Simulation summary

We ran PBEsol+U on AgCrSSe (R3m) (under uniaxial strain of +1.5% in the [0001] direction) and found that its total magnetic moment per atom is 0.8 μB per atom.

When hafnium(IV) nitride (Fd-3m) is calculated with DFT (PBEsol), the bulk modulus is 234 GPa. Experimentally, Hf3N4 (cubic (c-Hf3N4), I-43d) has a bulk modulus of 227 GPa.